HfMo2O8 [P-31c]
functional: r2SCAN+rVV10 shifted to the HSE06 gap
direct-transition absorption onset at α = 1 × 10⁴ cm⁻¹: 4.77 eV
computed onset energy in excess of the band gap E<sub>g</sub>: 0.10 eV
direct-transition absorption onset at α = 10 × 10⁴ cm⁻¹: 5.11 eV
coefficient of direct absorption for 589 nm light: 0.00 per μm
ideal solar cell efficiency for a 0.5 μm thick absorber with direct absorption only: 0.0 %

Cu-Al compound Cu<sub>5</sub>Al<sub>3</sub> [Cmmm]
functional: r²SCAN
⟨V<sub>Bader</sub>⟩(Cu): 15.5 Å3
⟨V<sub>Bader</sub>⟩(Al): 7.4 Å3

Li2ZnSiO4 [P21/c]
functional: r²SCAN
effective mass of electrons along the crystallographic b axis: 0.46 m_e
effective mass of electrons normal to the (100) plane: 0.48 m_e
effective electron mass in the c direction: 0.52 m_e

Pr-Pt compound PrPt [Pnma]
functional: r²SCAN
wavelength of the dip in reflectivity: 670 nm
reflectance R(λ<sub>dip</sub>): 42 %

copper zinc germanide Cu<sub>5</sub>Zn<sub>2</sub>Ge [I4/mmm]
functional: r²SCAN
ρλ product along the least favorable axis: 9.29 ×10⁻¹⁶ Ω m²

iridium platinum antimonide IrPt<sub>3</sub>Sb<sub>8</sub> [R-3]
functional: r²SCAN
real dielectric function ε<sub>1</sub>(633 nm): 20
imaginary part of the dielectric function at 633 nm: 26

Sc-Ru compound Sc<sub>6</sub>Ru<sub>5</sub> [Immm]
functional: r²SCAN
interband part of Im ε(ω) at a photon energy of 3 eV: 16
interband part of Im ε(ω) at a photon energy of 5 eV: 12

C<sub>32</sub>H<sub>30</sub>Mn<sub>2</sub>N<sub>2</sub>O<sub>10</sub> [P-1]
functional: r2SCAN+rVV10
⟨V<sub>Bader</sub>⟩(N): 13.3 Å3
⟨V<sub>Bader</sub>⟩(H): 5.7 Å3
⟨V<sub>Bader</sub>⟩(Mn): 10.4 Å3
⟨V<sub>Bader</sub>⟩(C): 9.7 Å3
⟨V<sub>Bader</sub>⟩(O): 16.4 Å3

barium aluminum silicide Ba<sub>3</sub>AlSi<sub>2</sub> [P2<sub>1</sub>/c]
functional: r²SCAN
computed VBM–CBM gap: 0.15 eV

cesium neodymium cadmium telluride CsNdCdTe<sub>3</sub> [Cmcm]
functional: r2SCAN+rVV10 shifted to the HSE06 gap
real part of the refractive index for E ∥ a at 589 nm: 2.99
refractive index n along [010] at λ = 589 nm: 2.69
RI at 589 nm (along c): 2.91

Tl<sub>6</sub>Ge<sub>2</sub>O<sub>7</sub> [P-3]
functional: HSE06
computed VBM–CBM gap: 2.26 eV

rubidium cerium neptunium sulfide Rb<sub>3</sub>CeNp<sub>3</sub>S<sub>8</sub> [R-3m]
functional: r2SCAN+rVV10
Fermi-level DOS including spin-orbit effects: 0.56 per eV per atom

Rb-K-Bi compound Rb<sub>2</sub>KBi [P6<sub>3</sub>/mmc]
functional: r2SCAN+rVV10
closest K–Bi contact distance: 3.59 Å
closest Rb–Rb contact distance: 3.79 Å

indium selenide In<sub>11</sub>Se<sub>16</sub> [P-4m2]
functional: r2SCAN+rVV10
ρλ product along the least favorable axis: 80.0 ×10⁻¹⁶ Ω m²

thallium silver neptunium sulfide Tl<sub>3</sub>AgNp<sub>2</sub>S<sub>6</sub> [C2/m]
functional: r2SCAN+rVV10
computed VBM–CBM gap: 0.86 eV

Mg-Ga compound Mg<sub>5</sub>Ga<sub>6</sub> [Cmmm]
functional: r²SCAN
elastic constant C<sub>11</sub>: 130 GPa
elastic constant C<sub>12</sub>: 26.6 GPa
elastic constant C<sub>13</sub>: 32.6 GPa
elastic constant C<sub>22</sub>: 139 GPa
elastic constant C<sub>23</sub>: 40.0 GPa
elastic constant C<sub>33</sub>: 53.7 GPa